DFT results

At the HSE06 (partly with r²SCAN force constants) + T-matrix and Boltzmann transport level, Er on Si's site in 4H-SiC (space group P63mc) (4H polytype, quasi-cubic (k) Si site, charge -1, no free-carrier scattering, 1e20 defects/cm³) (remark: the same calculation in r2SCAN missed its lab check on dopants that give free carriers; the defect's scattering is probably a little low; from a small supercell, whose images affect the defect strongly) shows a mean defect scattering rate of 2 THz phonons of 7.8 ns⁻¹, a mean defect scattering rate of 3 THz phonons of 1100 ns⁻¹, a mean defect scattering rate of 4 THz phonons of 120 ns⁻¹, a mean defect scattering rate of 6 THz phonons of 65 ns⁻¹, a mean defect scattering rate of 8 THz phonons of 85 ns⁻¹ and a mean defect scattering rate of 12 THz phonons of 86 ns⁻¹.
According to HSE06 (partly with r²SCAN force constants) + T-matrix and Boltzmann transport, antimony on the gallium site (SbGa) in beta-gallia (octahedral Ga site, +2 charge state, free-carrier scattering neglected, defect concentration 1×10²⁰ cm⁻³) (remark: the same calculation in r2SCAN missed its lab check on dopants that give free carriers; the defect's scattering is probably a little low; the longest shear waves are probably too slow) has a mean defect scattering rate of 1 THz phonons of 0.18 ns⁻¹.
At the PBEsol (partly with r²SCAN force constants) + T-matrix and Boltzmann transport level, a vacancy on In's site in ZnInGaO4 (space group R3m) (ordered model, charge -3, no free-carrier scattering, 1e20 defects/cm³) (remark: the same calculation in r2SCAN missed its lab check on dopants that give free carriers; the defect's scattering is probably a little low; the real, disordered material conducts heat much less well; a lower structure may have been missed; this charge state may not be the stable one) shows a mean defect scattering rate of 0.5 THz phonons of 0.23 ns⁻¹, a mean defect scattering rate of 1 THz phonons of 3.1 ns⁻¹, a mean defect scattering rate of 1.5 THz phonons of 14 ns⁻¹, a mean defect scattering rate of 2 THz phonons of 33 ns⁻¹, a mean defect scattering rate of 3 THz phonons of 120 ns⁻¹ and a mean defect scattering rate of 4 THz phonons of 120 ns⁻¹.